Al<sub>4</sub>Cr [Im-3m, #229]; DFT (PBEsol); magnetic moment per atom: 0.00 μB per atom
Sc<sub>4</sub>MgLi<sub>2</sub>Ge<sub>2</sub>Si<sub>6</sub>O<sub>24</sub> [P-1, #2]; r2SCAN meta-GGA; magnetic moment per atom: 0.00 μB per atom
Ir<sub>3</sub>AgO<sub>8</sub> [P2, #3]; r2SCAN meta-GGA; magnetic moment per atom: 0.00 μB per atom
ThHfZr2TeS11 [Pm]; r2SCAN+rVV10; magnetic moment per atom: 0.00 μB per atom
TiMnCu<sub>2</sub>Na<sub>4</sub>O<sub>8</sub> [P-1, #2]; r2SCAN+U (remark: the magnetic order is undecided); magnetic moment per atom: 0.06 μB per atom
NaAlSn5 [P1]; r2SCAN+rVV10; magnetic moment per atom: 0.00 μB per atom
Sn<sub>7</sub>CuCo<sub>12</sub>MnZr<sub>7</sub> [F-43m, #216]; r2SCAN meta-GGA (remark: the magnetic order is undecided); magnetic moment per atom: 0.00 μB per atom
GeSbS [Pnna, #52]; HSE06+D3; magnetic moment per atom: 0.00 μB per atom